Within DFT-LDA, Au2V [Immm] (remark: not the ground state) is found to have a density of states within about 0.2 eV of the Fermi level of 1.164 states/eV per atom, a mean Fermi velocity of 2.013 10⁵ m/s, a spin polarisation near the Fermi level of 62.33 % and a largest spin moment on one atom of 1.232 μB.